Computed values

Formula, Symmetry, Case, expt., Theory, Remark, Energy of formation [eV per atom]
Sn3SeS5, R3, -, -, DFT (LDA), doubtful: it includes the strain energy of another functional's geometry, -0.49
Li4Fe4PAs3, "Amm2, No. 38", -, -, DFT (LDA), doubtful: it includes the strain energy of another functional's geometry, -0.60
VSi3C4, P3m1, -, -, MACE-MPA-0 (machine-learned potential), -, -0.15
K2Al2ZrO6, "R-3m, No. 166", -, -, DFT-PBE, -, -2.58
TiSiC2, "P3m1, No. 156", -, -, DFT-r2SCAN, doubtful: it includes the strain energy of another functional's geometry, -0.29
ditantalum silicide (Ta2Si), "I4/mcm, No. 140", -, "formation enthalpy -30.7 kcal/mol, or -0.444 eV/atom (tetragonal)", DFT-PBE, doubtful: it includes the strain energy of another functional's geometry, -0.55
CsAlS2, C2/c, -, -, SevenNet-l3i5 (machine-learned potential), -, -1.36
SnSi7Ge8, "F-43m, No. 216", -, -, DFT-PBE, -, 0.07
Li2TaNbO6, R3, -, -, MS2, doubtful: it includes the strain energy of another functional's geometry, -2.66
dicobalt boride (Co2B), "I4/mcm, No. 140", -, -, DFT-PBE, doubtful: it includes the strain energy of another functional's geometry, -0.26
magnesium wolframate (MgWO4), "I4_1/amd, No. 141", -, MgWO4 (P2/c): formation enthalpy -366.3 kcal/mol (298 K), RPBE, doubtful: it includes the strain energy of another functional's geometry, -2.18
GaScAl2N4, Pm, -, -, optB88-vdW, doubtful: it includes the strain energy of another functional's geometry, -1.41
InAl2GaO6, R3, -, -, PBEsol+D3(BJ), doubtful: it includes the strain energy of another functional's geometry, -2.47
InGaS3, "R3c, No. 161", -, -, DFT-PBE, -, -0.50
SnGe, "P-3m1, No. 164", -, -, DFT-PBE, -, 0.13
Ta2S5, "C2/m, No. 12", -, -, SCAN, doubtful: it includes the strain energy of another functional's geometry, -0.91
antifluorite dipotassium hexachloroplatinate, -, -, formation enthalpy -299.5 kcal/mol (298 K), DFT-PBE, -, -1.26
Ba4Sc2TaNbO12, I4/mmm, -, -, MACE-MPA-0 (machine-learned potential), -, -3.22
K2ClBr, "P4/mmm, No. 123", -, -, PET-OMat-S (machine-learned potential), -, -1.98
Si3GeO8, "P3, No. 143", -, -, WC, doubtful: it includes the strain energy of another functional's geometry, -2.46
GaAlPSb, "R3m, No. 160", -, -, DFT-PBEsol, -, -0.18
BiSbSeTe2, R3m, "sheet, 1 layer", -, PBE+D4, doubtful: it includes the strain energy of another functional's geometry, -0.16
FeMn, "Pm-3m, No. 221", -, -, DFT-PBEsol, -, 0.09
Ge3AsP2, -, isolated sheet, -, revPBE, -, -0.03